DFT results

Formula & Symmetry & System & Method & Remark & Result \\
\hline
α-AlF3(01-12) at its fivefold site & - & reaction Al(Me2amd)2* + F* + H(Me2amd)(g) → Al(Me2amd)3* + HF(g) (Me2amd = N,N'-dimethylacetamidinate) at a top Al atom (originally bonded to 5 F), 1.92 nm² cell & r2SCAN+rVV10 & not checked against measurements; a state may be metastable & ΔE of ligand uptake 0.88 eV \\
N adatom on clean Ti(0001) & - & 0.84/nm² coverage & rev-vdW-DF2 & the program warned about an electronic state & minimum N-Ti distance between adsorbate N and surface Ti 1.90 Å \\
AlH(CH3)2* → Al(CH3)2* + H* on Al-terminated θ-CuAl2(001) with 21.9 Cu/nm² preadsorbed & - & surface cell area 1.46 nm² & harmonic transition-state theory on optB88-vdW//rev-vdW-DF2 & the same calculation in rev-vdW-DF2 missed its lab check on clean surfaces' barriers; the layer has a lower arrangement that the search missed; the barrier may be too high, as the path starts above the reactants' lowest state; the surface itself rearranges; counts from the reactant's rearranged layer; the layer is metastable & log10 of the probability of reaction per surface impingement from the gas at 300 °C 0.0 \\
gas-phase dissociative ionization e⁻ + SnMe2Et → SnMeEt + CH3⁺ + 2 e⁻ & - & - & r2SCAN-D4//ωB97X-D3(BJ) & not checked against measurements & 0 K thermochemical limit for the reaction 11.78 eV \\
asymmetrical (-6 6 5)/(-7 7 1) tilt grain boundary formed by a 24.7° relative rotation around [110] in the CsCl-type phase of RuAl & - & - & DFT (PBEsol) & not checked against measurements & grain boundary energy 1.69 J/m^2 \\
Rh(111) (clean surface) & - & surface Rh atom (bonded to 9 Rh, and to Ge of the adsorbate; level with the adsorbate-free surface's top heavy atom) beside reacted GeCl4 (split into Ge (on Rh) and 4 × Cl (on Rh)), adsorption density 1.01 nm⁻² & PBEsol ΔSCF on r2SCAN+rVV10 geometries & its lab check passed, but had no case like this; other products may be lower & Rh 3d5/2 core-level binding energy relative to EF (calibrated against one experimental peak) 306.85 eV; Rh 3d5/2 BE shift from the substrate signal -0.37 eV \\
cubic Al & Fm-3m, cubic & Cu substituting for Al at the (111) coherent twin boundary & RPBE on rescaled r2SCAN geometries (VASP) & not checked against measurements & segregation energy at the site closest to the fault plane (negative = bound) 0.024 eV; ΔE_seg (most favorable site near the fault, negative = segregation favored) -0.014 eV \\
a-SiO2 on a-InGaZnO4 (model 2) & - & model's only O atom bonded to two In and two Zn in the amorphous InGaZnO4 in a stack & PBEsol on HSE06 geometries & atoms' shifts narrowly missed their lab check; one small model of the interface & O 1s binding energy shift without final-state screening, with zero at the mean line inside the amorphous InGaZnO4 film -0.42 eV \\
hexagonal AlTi2C & P6_3/mmc, hexagonal & O bound to the C vacancy, O at a site neighboring 6 Ti & RPBE on rescaled r2SCAN geometries & not checked against measurements & ZPE-uncorrected E_bind(O_i–vacancy) with attraction taken as positive 2.71 eV; energy released when the vacancy captures an interstitial O atom (positive if exothermic, with r²SCAN zero-point correction) 2.70 eV \\
monolayer WS2 with an adsorbed Au_6 cluster & - & lowest-lying isomer found, unreacted with the support & DFT (PBEsol) & the same calculation in r2SCAN+rVV10 missed its lab check & per-atom dissociation energy of the supported cluster into isolated adatoms 1.60 eV; per-atom energy with the bulk metal as zero 1.23 eV; binding energy per atom relative to free atoms (positive = bound) 2.51 eV; dissociation energy into adsorbed 4-atom and 2-atom clusters 1.87 eV; dissociation energy into adsorbed 3-atom and 3-atom clusters 2.85 eV \\
interstitial H in amorphous In-Zn oxide (In:Zn = 2:1) & - & - & DD-PBE0 & a learned potential made the glass; not checked against measurements; some of its traps are shallow in r2SCAN, and may ionise in a larger cell & standard deviation over samples of the +1/-1 transition level, between each charge's most stable site 0.13 eV \\
free-standing ZrO2 slab (parent phase: polar orthorhombic Pca21, orientation: (111), cation layers: 5) & - & polar direction c, strained +1.5% along both in-plane directions, no surface passivation & r2SCAN+rVV10 & not checked against measurements & cation sublattice layer spacing L1–L2 (L1 at the positive face of the polarization P) 2.877 Å; cation sublattice layer spacing L2–L3 (L1 at the positive face of the polarization P) 2.941 Å; cation sublattice layer spacing L3–L4 (L1 at the positive face of the polarization P) 2.929 Å; cation sublattice layer spacing L4–L5 (L1 at the positive face of the polarization P) 2.912 Å \\
gaseous SiCl3(NHMe) & - & name: trichloro(methylamino)silane & ωB97M-V without VV10//ωB97X-D3(BJ) & - & electric dipole moment 2.53 D \\
non-crystalline In-Ga oxide of metal composition In:Ga = 1:1 & - & O atom (bonded to 2 In and 2 Ga; 2.48 Å from the defect) at an O vacancy (charge +2; the missing O was bonded to 1 In and 2 Ga; nearest metals Ga at 2.3 Å, Ga at 2.3 Å, Ga at 2.6 Å, Ga at 2.8 Å and In at 3.1 Å) & LAK on r2SCAN geometries & such values missed their lab check; a learned potential made the glass & ¹⁷O quadrupolar coupling constant C_Q 4.09 MHz \\
cubic C & Fd-3m, cubic & N_{C} center, charge-neutral, 1 unpaired spin & HSE06 (partly with r2SCAN force constants) + T-matrix and Boltzmann transport & the same calculation in r2SCAN missed its lab check; leaves out scattering by the defect's spin or reorientation; from a small supercell, whose images affect the defect strongly & κ_lat(300 K) at a defect concentration of 1×10¹⁷ cm⁻³ 2610 W/m·K; 300 K lattice thermal conductivity at a defect density of 1E18 cm-3 2560 W/m·K; phonon thermal conductivity at 300 K and a defect density of 1 × 10¹⁹ cm⁻³ 2200 W/m·K; phononic thermal conductivity at 300 K with 1 × 10²⁰ defects per cubic centimeter 1240 W/m·K; phonon thermal conductivity at 300 K and a defect density of 1 × 10²¹ cm⁻³ 528 W/m·K \\
reaction Al(CH3CH(CH2)CH3)3Cl* + Ti(N(CH3)2)2Cl* → Ti(CH3CH(CH2)CH3)(N(CH3)2)2Cl* + Al(CH3CH(CH2)CH3)2Cl* on Al-terminated Al3Ti(110) & - & - & rev-vdW-DF2 & this method missed its lab check; only an estimate, as no saddle converged & activation barrier with respect to the separately adsorbed reactants 1.54 eV \\